## Mo2N (dimolybdenum nitride) in #141, interstitial tantalum diffusion
optB86b-vdW on r²SCAN geometries results
remark: not checked against measurements; the host's order may not be its lowest; the perfect host can distort, which makes this less sure; the whole cell distorts, so it may depend on the cell's size; a lower, rearranged form of the interstitial may be missing
true interstitial energy above the ground-state configuration on a host lattice site: 0.52 eV